DFT results

Compound	Space group	Functional	Lowest energy among non-FM spin configurations, referenced to FM [meV per magnetic atom]
MnTiSiO5	P-1	r2SCAN+U	-1